Computed values

1. SrCaHgAs2 (strontium calcium mercury arsenide) [No. 36], (110)-oriented surface, thickness t = 12.7 Å: r²SCAN ionisation energy 3.24 eV
2. NaAuSe2 (sodium gold selenide) [No. 14], (010)-oriented surface, thickness t = 16.7 Å: r²SCAN ionisation energy 5.03 eV
3. MgBeZn2Te4 (magnesium beryllium zinc telluride) [No. 156], (11-20)-oriented surface, thickness t = 6.4 Å: HISS ionisation energy 6.30 eV
4. HfPtSe3Te [No. 8], isolated sheet, 2-layer: HSE06+D3(BJ) (remark: doubtful) ionisation energy 4.76 eV
5. BiNbO4 (bismuth niobium oxide) [No. 36], (110)-oriented surface, thickness t = 3.8 Å: PBEsol ionisation energy 6.91 eV
6. ThTlTe2Br [No. 11], (100)-oriented surface, thickness t = 9.1 Å: HSE06 ionisation energy 6.19 eV
7. Cd3O2Cl2 [P21/c], (001) surface, 8.9 Å film: LDA ionisation energy 6.64 eV
8. orthorhombic CaTiO3, (001)-oriented surface, thickness t = 8.0 Å: HSEsol ionisation energy 7.17 eV
9. FrNa2AsS4 [I-42m], (100) surface, 3.6 Å film: HSE06 ionisation energy 6.01 eV
10. Cu2CdSiS3Se [No. 8], (010)-oriented surface, thickness t = 15.5 Å: r²SCAN ionisation energy 5.68 eV
11. WMo2S5Te [Cm], sheet, 1 layer: PBEsol (remark: doubtful) ionisation energy 5.26 eV
12. MgHg4Se5 (magnesium mercury selenide) [No. 119], (100)-oriented surface, thickness t = 4.3 Å: BEEF-vdW ionisation energy 5.69 eV
13. Cs2ScAgF6 (cesium scandium silver fluoride) [No. 225], (110)-oriented surface, thickness t = 9.5 Å: PBEsol ionisation energy 5.99 eV
14. Sn5Ge3O8 [Pmm2], sheet, 1 layer: TM (remark: doubtful) ionisation energy 4.77 eV
15. BaSr2O3 [Immm], (100) surface, 9.2 Å film: r²SCAN ionisation energy 2.96 eV
16. InGa4NAs4 [No. 8], (010)-oriented surface, thickness t = 7.8 Å: optB88-vdW ionisation energy 5.20 eV
17. BaSiSe3 [C2/m], (001) surface, 5.3 Å film: vdW-DF3-opt1 ionisation energy 5.40 eV
18. AmCl3 [P63/m], (0001) surface, 8.2 Å film: r²SCAN ionisation energy 6.26 eV
19. CsAgTeS3 [No. 14], (001)-oriented surface, thickness t = 4.1 Å: LDA ionisation energy 4.31 eV
20. SrMnZrN3 (strontium manganese zirconium nitride), (110)-cut slab, ~9 Å thick, indexed on the ordered crystal's axes, outermost Sr replaced by Ba: HISS (remark: doubtful) ionisation energy 3.35 eV
21. CsThS2F [No. 11], (100)-oriented surface, thickness t = 7.9 Å: PBEsol ionisation energy 5.20 eV
22. Sr2PdO4 (strontium palladium oxide) [No. 55], (010)-oriented surface, thickness t = 14.6 Å: r²SCAN ionisation energy 3.95 eV
23. Cs2NaTiBr6 [Fm-3m], (110) surface, 7.7 Å film: PBEsol ionisation energy 4.00 eV
24. Al2O3 (aluminum oxide) [No. 14], (001)-oriented surface, thickness t = 10.1 Å: BLYP ionisation energy 7.25 eV